First-principles data

1. ordered Hf0.5Zr0.5O2 in Pc, #7, point defect Ti_Hf, μ_tot(q = -1) = 1 μB, μ_tot(q = -2) = 2 μB: HSE06 + one-dimensional multiphonon theory (remark: such values missed their lab check badly, and real capture can be far faster) direct MPE electron capture cross section at 300 K (initial charge -1) 3.1e-17 cm², direct MPE electron capture cross section at 150 K (initial charge -1) 8.8e-18 cm², direct MPE electron capture cross section at 450 K (initial charge -1) 5.3e-17 cm², electron capture coefficient Cn at 300 K by direct multiphonon capture, initial charge state -1 2.7e-10 cm³/s, local Arrhenius activation energy of the electron-capture cross-section σn at about 300 K, trap charge -1 before capture 0.04 eV
2. monoclinic Ga2O3, F_O–V_Ga center, mean bond lengths 1.84 Å to the 4 O neighbours of the Ga site and 1.91 Å to the 3 Ga neighbours of the O site, net magnetization 2 μB at charge 0 and 1 μB at charge -1: r²SCAN + one-dimensional multiphonon theory with HSE06 coupling (remark: the host also self-traps holes; from an extrapolated curve; near or past the s-wave limit, so it only shows fast capture; such values missed their lab check badly, and real capture can be far faster) direct NMP hole capture cross section, 300 K, charge state -1 3.6e-14 cm²
3. monoclinic HfO2 in P21/c, Si on Hf's site next to W on Hf's site, net spin 1 μB at charge +1 and 2 μB at charge 0, in a metastable form at charge +1: HISS + one-dimensional multiphonon theory with HSE06 coupling (remark: other routes probably dominate; such values missed their lab check badly, and real capture can be far faster) direct MPE electron capture cross section at 300 K (initial charge +1) 2.1e-24 cm²
4. α-quartz SiO2 in P3221, #154, Hf_Si–F_i center, net spin moment: 0 μB for charge +1, 1 μB for charge 0, metastable defect configuration for charge +1: DD-r²SCAN + one-dimensional multiphonon theory with HSE06 coupling (remark: the same atoms are lower as another defect; a lower electronic state was found; one vibration describes it poorly; such values missed their lab check badly, and real capture can be far faster) direct NMP hole capture cross section, 300 K, charge state 0 2e-20 cm²